According to r²SCAN, Ru5Pt (space group P-62m) has a product of resistivity and electron mean free path along the least favourable axis of 12.6 ×10⁻¹⁶ Ω m².

According to r²SCAN, C4Hf6Zn (space group #63) has a product of resistivity and electron mean free path along the least favourable axis of 44.6 ×10⁻¹⁶ Ω m².